Calculated properties

RPBE//r2SCAN+rVV10 gives the reaction O-H* + BCl3 + pyridine → O-BCl2* + pyridine·HCl (first ligand exchange) on SiO2(101) (α-cristobalite, 4.9 single silanols/nm²) (1.63 nm² cell) (remark: not checked against measurements) an E_coads of both molecules prior to reaction, negative for binding of -0.73 eV, a net energy change from isolated reactants to isolated products of -0.66 eV, a pre-desorption reaction energy E_rxn (vs. separated reactants) of -1.01 eV and an energy change on desorption of the product molecule (adsorbed → gas) of 0.34 eV. RPBE//r2SCAN+rVV10 predicts that the etch step (*N)2(*NH)SiCl + HF(g) + H2O(g) → (*N)2SiClF + *NH2 + H2O(g) (HF breaking the Si-N back bond (to *NH), with H2O as the proton's relay) on β-Si3N4(0001) with 6.0 Cl and 6.0 NH per nm² (1.50 nm² cell) (remark: not checked against measurements) has a total adsorption energy of the two co-adsorbed reactants (negative for exothermic adsorption) of -0.25 eV.